Q: What does ωB97M-V/SMD//B3LYP-D4 with no outer waters give for aqueous [Ba(C10H12N2O8)(H2O)2]²⁻ (roughly dodecahedral, singlet, ligand bound by 2 amine N and 4 carboxyl O; ligand, in any protonation state: ethylenediaminetetraacetate)?
A: The lowest Wiberg bond order from Ba to the ligand's carboxyl O is 0.04, the highest Wiberg bond order from Ba to the ligand's carboxyl O is 0.06, the lowest Wiberg bond order from Ba to water is 0.03 and the highest Wiberg bond order from Ba to water is 0.04.